Computed values

compound, symmetry, measured, theory, low-frequency dielectric constant
SrTh(BO3)2, Pmn21, -, HSE06, 16.1
tetragonal Hf2ZrO6, #137, -, HSE06, 71.6
ZnTa2O6, Pbcn, "static permittivity 38 (ceramic, microwave frequency)", HSE06, 39.2
monoclinic AcTaO4, #15, -, r2SCAN, 26.2
monoclinic LaLu3Cr6O24, #5, -, r2SCAN, 10.5
SrNb2O6, Pbcn, "SrNb2O6 (P21/c): static permittivity 20.1 (ceramic, at 6.5 GHz)", HSE06, 17.3
LaAsO4, I41/a, -, HSE06, 14.0
orthorhombic Rb4Tl2PbHg8CdS16, #22, -, r2SCAN+rVV10, 9.2
orthorhombic Lu2Hf2O7, #40, -, HSE06, 22.4
monoclinic Ca2ErTaO6, #7, "Ca(Er0.5Ta0.5)O3 (alloy, perovskite, P21/c): static permittivity 26 (ceramic, microwave frequency)", r2SCAN, 23.7